{"formula": "Na2Sn2O3", "sg": "I213", "xc": "r2SCAN+rVV10", "capacity for Na of the first step of oxidation [mAh/g]": 162, "capacity for Na of the first step of reduction [mAh/g]": 40}